{"formula": "Sc-Ti-Mn compound ScTiMn4", "sg": "R3m", "case": "(11-20)-oriented surface", "xc": "r²SCAN", "surface formation energy [J m-2]": 1.74}
{"formula": "Tl2SnGeTe4", "sg": "I-42m", "case": "(110) surface", "xc": "r²SCAN", "surface formation energy [J m-2]": 0.14}
{"formula": "CdGa6GeAs8(103)", "sg": "P-42m", "xc": "r²SCAN", "surface formation energy [J m-2]": 0.82}
{"formula": "W3MnCo4B4", "sg": "Pm", "case": "(102) surface", "xc": "r²SCAN", "surface formation energy [J m-2]": 3.41}